DFT results

We ran PET-OMat-S (machine-learned potential) on the (0 1 0) surface plane of PtNiGe<sub>2</sub> (space group Pmc2<sub>1</sub>) (17.9 Å film) and found that its surface formation energy is 1.44 J/m^2.